Computed values

formula	system	theory	remark	result
hydroxyl-covered monoclinic HfO₂(1̄11) with OH densities of 2.3 nm⁻² (terminal) and 2.3 nm⁻² (bridging)	surface O atom (bonded to 3 Hf, and to N of the adsorbate; 1.2 Å below the adsorbate-free surface's top heavy atom) beside intact adsorbed NH, coverage 0.76 per nm²	PBEsol ΔSCF on r2SCAN+rVV10 geometries	its lab check passed, but had no case like this	binding energy E_b of the oxygen 1s level with respect to the vacuum level of the surface without adsorbates (calibrated to one measured line) 537.30 eV; O 1s binding energy shift relative to the substrate peak 1.95 eV
(101)-oriented α-cristobalite SiO₂ with a single-silanol surface concentration of 4.9 × 10¹⁴ cm⁻²	surface O atom (bonded to Si, and to Co of the adsorbate; 0.3 Å below the adsorbate-free surface's top heavy atom) beside the adsorbed product of the step O-Co(C5H5)* + H2S → O-Co(SH)* + CpH (earlier: CoCp2 binds at O-H and loses Cp as CpH), coverage 0.61 per nm²	HSE06 ΔSCF on r2SCAN+rVV10 geometries	its lab check passed, but had no case like this; the product may have lower forms	binding energy E_b of the oxygen 1s level with respect to the vacuum level of the surface without adsorbates (calibrated to one measured line) 536.08 eV; O 1s binding energy shift relative to the substrate peak -1.87 eV
hydroxylated (1̄11) surface of monoclinic ZrO₂ with 4.5 bridging OH groups per nm²	surface O atom (bonded to H and 2 Zr, and to Si of the adsorbate; 0.2 Å above the adsorbate-free surface's top heavy atom) beside intact adsorbed trisilylamine, coverage 0.75 per nm²	r2SCAN ΔSCF on r2SCAN+rVV10 geometries	its lab check passed, but had no case like this	binding energy E_b of the oxygen 1s level with respect to the vacuum level of the surface without adsorbates (calibrated to one measured line) 536.80 eV; O 1s binding energy shift relative to the substrate peak 2.14 eV; O 1s initial-state shift vs. the substrate line 0.99 eV; relaxation contribution to the O 1s chemical shift with respect to the substrate peak 1.15 eV
(0001)-oriented α-Al₂O₃ with its surface hydroxylated to 15.3 bridging OH per nm²	surface O atom (bonded to H and 2 Al, and to Si of the adsorbate; level with the adsorbate-free surface's top heavy atom) beside the adsorbed product of the step O-H* + O-SiCl3* → (O)2SiCl2* + HCl (earlier: SiCl4 binds at O-H and loses Cl as HCl), coverage 0.73 per nm²	r2SCAN ΔSCF on r2SCAN+rVV10 geometries	its lab check passed, but had no case like this; the product may have lower forms	binding energy E_b of the oxygen 1s level with respect to the vacuum level of the surface without adsorbates (calibrated to one measured line) 536.62 eV; O 1s binding energy shift relative to the substrate peak 2.38 eV; O 1s initial-state shift vs. the substrate line 1.95 eV; relaxation contribution to the O 1s chemical shift with respect to the substrate peak 0.43 eV